Compound	Symmetry	Theory	C11 [GPa]	C12 [GPa]	C13 [GPa]	C33 [GPa]	C44 [GPa]	C66 [GPa]
AgCuZnGeTe₄	I4̄	r²SCAN+rVV10	70.3	43.5	44.6	69.2	28.3	26.2